With WC, we obtain for Ti2InGa (P4/mmm) an E_f of -0.36 eV per atom.
Calculations on GeSiO4 (Cmmm) with PBEsol yield an incompressibility of 262 GPa.
With PBEsol, we obtain for Sr2GeO4 (Fddd) an E_f of -2.58 eV per atom.
With r²SCAN, we obtain for RbK2Cu3As2 (R-3m) a low-frequency dielectric constant of 10.7.
Calculations on TaSbO5 (P4/n) with r²SCAN yield a me* of 0.54 mₑ.
With PBEsol+DMFT, we obtain for CrB-type VB (Cmcm) (biaxial ε∥ = +1.2%, (100) plane) a max. long-lived d moment (PM state) of 0.065 Bohr magnetons, a max. instantaneous d moment of 1.767 Bohr magnetons and an effective mass enhancement of 1.180.
With HSE06, we obtain for Ag3In2GaO6 (C2/m) a calculated band gap of 1.72 eV.
With rVV10, we obtain for GeHgSeTe (P-6m2) (remark: without LO-TO splitting) a highest phonon wavenumber at q = 0 (without LO–TO splitting) of 151 cm^-1.
Calculations on LiC2HO2 (P-1) (-1.5% strain applied along the [100] axis) with PBEsol yield an energy relative to the unstrained structure of 0.381 meV per atom and a stress along the uniaxial loading direction (positive for tension) of -0.726 GPa.
With HSE06, we obtain for TaMo2 (Cmcm) (constrained to the WMo2 lattice) a calculated band gap of 0.00 eV.
With r²SCAN, we obtain for MgSi (Pnma) a cell volume per atom of 18.9 A^3/atom.
Calculations on HfV2WN4 (Pmm2) with PBEsol yield an E_f of -1.13 eV per atom.
Calculations on Si3Ge (Fm-3m) with PET-OMat-S (machine-learned potential) yield a cell volume per atom of 15.9 A^3/atom.
With BEEF-vdW, we obtain for AuCuIn2S4 (I-4) a cell volume per atom of 23.8 A^3/atom.
Calculations on CaGaH5 (P2_1) with PBEsol yield a lowest optical phonon frequency at Γ (imaginary shown as negative) of 28.08 cm^-1, a ⟨ε∞⟩ of 5.282 and a n∞ (orientational average) of 2.298.
With r²SCAN, we obtain for Mg2ZrO4 (Imma) a lattice parameter along the a axis of 6.056 angstrom, a cell length b of 6.321 angstrom, a unit cell dimension c of 8.653 angstrom, a density ρ of 4.087 g/cc and a mean NN distance of 2.038 angstrom.
With PET-OMat-S (machine-learned potential), we obtain for PdRh3Co6 (Amm2) an E_f of 0.06 eV per atom.
With PBEsol, we obtain for Ag2SnSTe2 (Cmc21) a Hill-averaged shear modulus GH of 12.95 GPa, a Young's modulus (Voigt–Reuss–Hill average) of 35.67 GPa, a maximum zone-centre vibrational frequency of the computational cell of 272.6 cm^-1, a polycrystalline Poisson's ratio ν (Hill average) of 0.377, a polycrystalline longitudinal elastic wave velocity vl of 3.329 km/s and a transverse wave speed cT in a polycrystalline solid of 1.480 km/s.
With BEEF-vdW, we obtain for La2GeSi (Amm2) a D(E) averaged from about 0.2 eV below to about 0.2 eV above EF of 0.935 states/eV per atom and an average electron speed at the Fermi level of 2.874 10⁵ m/s.
With r²SCAN, we obtain for LaRu2Ga2 (I4/mmm) a lattice parameter along the a axis of 4.464 angstrom, a unit cell dimension c of 9.445 angstrom, a density ρ of 8.478 g/cc and a mean NN distance of 2.623 angstrom.
With optB88-vdW, we obtain for HgSb2Se2Cl2 (C2/m) (+0.8% biaxial strain in the (001) plane) an energy relative to the unstrained structure of 0.495 meV per atom and a half-trace of the in-plane stress tensor (compression negative) of 0.344 GPa.
Calculations on Nb4TeS (Imma) with HSE06+D3(BJ) yield a calculated band gap of 0.00 eV.
With PBEsol, we obtain for CuHgAl4 (P4/mmm) (remark: doubtful: the cell and its end members may not have kept one structure) a ΔE_mix vs. Fm-3m HgAl2 and Fm-3m CuAl2 of -3.43 meV per atom.
With PET-OMat-S (machine-learned potential), we obtain for NiCuAl2 (Fm-3m) an E_f of -0.44 eV per atom.
Calculations on bismuthinite (Bi2S3) (Pnma) (biaxial ε∥ = +0.75%, (100) plane) with HSE06+D3(BJ) yield a calculated minimum direct band gap of 1.921 eV, an energy relative to the unstrained structure of 0.852 meV per atom and a half-trace of the in-plane stress tensor (compression negative) of 0.734 GPa. When Bi2S3 (Pnma) is measured, the smallest direct gap is 1.7 eV (electrodeposited film).
Calculations on Y2ZnIn (P4/mmm) (+2.4% strain applied along the [001] axis) with PBEsol+SOC yield a D(E) averaged from about 0.2 eV below to about 0.2 eV above EF of 0.767 states/eV per atom and an average electron speed at the Fermi level of 3.157 10⁵ m/s.
Calculations on Ru2Ni (I4/mmm) (on the lattice of Ru2Pt) with PBEsol yield a ρλ perpendicular to the c-axis of 4.735 10⁻¹⁶ Ω m² and a ρλ figure of merit for c-axis transport of 8.290 10⁻¹⁶ Ω m².
With PBEsol, we obtain for Ba4Cd2Bi3As (Cm) a calculated band gap of 0.00 eV.
With LDA, we obtain for B2AlInPAs3 (Cm) a cell volume per atom of 18.1 A^3/atom.
With rigid-ion Morse (force field), we obtain for ZrSn2O6 (P-31m) an elastic stiffness constant C44 of 159.0 GPa, a polycrystalline Poisson's ratio ν (Hill average) of 0.269, a polycrystalline longitudinal elastic wave velocity vl of 7.706 km/s, a transverse wave speed cT in a polycrystalline solid of 4.330 km/s and a Debye temperature ΘD from the average sound velocity of 625.3 K.
With PBEsol, we obtain for BeHgZnS3 (Imm2) (+1.5% biaxial strain in the (100) plane) (remark: doubtful) a low-frequency dielectric constant of 14.1.
With PBEsol, we obtain for HgBe4S5 (I-4m2) a calculated band gap of 2.09 eV.